Formula	Space group	Case	Functional	Remark	Result
Na3ErV2O8	P21/c	Hg on Na's site	the study of a defect in HSE06 (with r²SCAN's lattice and size correction)	4f levels left out	defect's donor level by HSE06, below the conduction-band bottom 2.17 eV; defect's acceptor level by HSE06, above the valence-band top 3.22 eV; defect's deepest level by HSE06, from the nearer band edge 2.17 eV
Bi4As2Se3	P-3m1	Hf on Bi's site	a hydrogen-like model (on r²SCAN+rVV10's band mass)	a hydrogen-like estimate	defect's donor level by HSE06, below the conduction-band bottom 0.00 eV; defect's deepest level by HSE06, from the nearer band edge 0.00 eV